Computed values

Task: estimate the r2SCAN meta-GGA result for AgPd2S4 in Fd-3m.
Answer: bare Drude plasma energy 2.80 eV, lowest plasmon energy 19.56 eV, percentage of solar radiation absorbed by an opaque slab 53 %, luminous transmittance T_lum for a 10 nm thin film 27 % and mean imaginary dielectric constant ε₂ due to interband transitions at wavelengths of 800 to 2500 nm 11

Task: estimate the r2SCAN meta-GGA result for YThPd6 in P4/mmm.
Answer: bare Drude plasma energy 3.94 eV, lowest bare plasma energy over all polarisations 3.40 eV, lowest plasmon energy 0.92 eV, spectral width of the transmission window above the plasmon 0.49 eV, percentage of solar radiation absorbed by an opaque slab 52 % and luminous transmittance T_lum for a 10 nm thin film 16 %